Task: estimate the PET-OMat-S (machine-learned potential) result for rutile (titanium(IV) oxide).
Answer: frequency of the lowest Γ-point optical mode (negative values denote imaginary frequencies) -119.1 1/cm